Computed values

Y6RhP2S3 (space group C2/m) / DFT-r2SCAN / shear modulus G 52.8 GPa / modulus of elasticity 132 GPa / Poisson ratio 0.25 / density 4.94 g/cm3 / bulk modulus B 88.3 GPa / elastic anisotropy index Aᵁ 0.47
ordered TlMg0.5Hg0.5I3 (space group R3) / r2SCAN+rVV10 / average Bader volume of Tl 34.8 Å^3 / average Bader volume of Mg 6.8 Å^3 / average Bader volume of Hg 28.6 Å^3 / average Bader volume of I 47.7 Å^3